First-principles data

Formula  Case  Functional  Remark  Thermochemical threshold energy at 0 K [eV]
loss of H⁻ from InHCl on gas-phase electron attachment to leave neutral InCl  -  r2SCAN-D4//ωB97X-D3(BJ)  not checked against measurements  0.24
ionizing collision of an electron with a free NH$_2$Br molecule producing NHBr + H⁺ + 2e  -  CCSD(T)//ωB97X-D3(BJ)  not checked against measurements  17.55
gas-phase dissociative electron attachment e⁻ + HNiPr2 → NHiPr + iPr⁻  parent molecule: diisopropylamine  PBE0-D3(BJ)//ωB97X-D3(BJ)  not checked against measurements  3.64
process TaI(g) + e⁻ → Ta(g) + I⁺(g) + 2e⁻  -  CCSD(T)//ωB97X-D3(BJ)  not checked against measurements; includes a large, rough spin-orbit shift; a ground state's spin is unsure; an atom's spin-orbit lowering may be too small  12.54
the gas-phase dissociative electron attachment e⁻ + WBr4 → WBr3⁻ + Br  -  r2SCAN-D4//ωB97X-D3(BJ)  not checked against measurements  1.53
gas-phase dissociative electron attachment e⁻ + Ga(NEtMe)2 → Ga(NEtMe) + NEtMe⁻  -  B2GP-PLYP-D3(BJ)//ωB97X-D3(BJ)  not checked against measurements  0.49
gas-phase dissociative ionization e⁻ + SiHEt2 → SiHEt⁺ + C2H5 + 2 e⁻  -  B2GP-PLYP-D3(BJ)//ωB97X-D3(BJ)  not checked against measurements  10.55
the gas-phase dissociative ionization e⁻ + NFCl2 → NFCl + Cl⁺ + 2 e⁻  -  ωB97M-V//ωB97X-D3(BJ)  not checked against measurements  14.50
reaction V(SH)$_3$(g) + e⁻ → V(SH)$_2$⁺(g) + SH(g) + 2e⁻  -  CCSD(T)//ωB97X-D3(BJ)  not checked against measurements; some of this molecule's thresholds have a large triples correction  10.97
gas-phase dissociative ionization e⁻ + InMeF → InF⁺ + CH3 + 2 e⁻  -  ωB97M-V//ωB97X-D3(BJ)  not checked against measurements  10.52
gas-phase dissociative electron attachment e⁻ + Ti(MeCp)Br3 → Ti(MeCp)Br2 + Br⁻  -  B2GP-PLYP-D3(BJ)//ωB97X-D3(BJ)  not checked against measurements  0.13
gas-phase dissociative ionization e⁻ + Ni(MeCp)(allyl) → Ni(MeCp) + allyl⁺ + 2 e⁻  -  B2GP-PLYP-D3(BJ)//ωB97X-D3(BJ)  not checked against measurements  11.44
gas-phase dissociative ionization e⁻ + 1,3-C4H6 → CH2CHCHCH⁺ (rearranged) + H + 2 e⁻  parent molecule: 1,3-butadiene  CCSD(T)//ωB97X-D3(BJ)  -  11.84
Cl atom elimination from HfCl$_4$(NH$_3$) upon gas-phase electron capture to leave the HfCl$_3$(NH$_3$)⁻ anion  -  B2GP-PLYP-D3(BJ)//ωB97X-D3(BJ)  not checked against measurements  4.24
the gas-phase dissociative electron attachment e⁻ + SiMe(OEt) → Si(OEt) + CH3⁻  -  r2SCAN-D4//ωB97X-D3(BJ)  not checked against measurements  3.04
ionizing collision of an electron with a free MoHF$_5$ molecule producing MoF$_5$ + H⁺ + 2e  -  CCSD(T)//ωB97X-D3(BJ)  not checked against measurements; some of this molecule's thresholds have a large triples correction  14.77